Simulation summary

r2SCAN on r2SCAN+rVV10 geometries run on unsupported (101) nanosheet comprising 6 cationic layers of t-ZrO2 (P42/nmc), indexed to lattice parameters 3.6, 3.6 and 5.2 Å, clean slab, each 45 Å² surface cell containing 1 O vacancy and 1 Be on outermost-layer Zr sites (remark: the same calculation in r2SCAN+rVV10 missed its lab check; the doped film is only metastable with the dopants in the middle) finished: segregation energy from the film's middle (negative if favorable) = -1.485 eV per Be
PBEsol on r2SCAN+rVV10 geometries run on unsupported (0001) nanosheet of 7 cation layers taken from the wurtzite polymorph of ZnO (P6_3mc), 2 × 2, OH⁻ and H⁺ adsorbed on the positive and negative faces respectively, 2 of each per cell, 1 Be for Zn per 36 Å² cell in the outermost cation layer on the positive side (remark: the same calculation in r2SCAN+rVV10 missed its lab check) finished: segregation energy from the film's middle (negative if favorable) = -0.161 eV per Be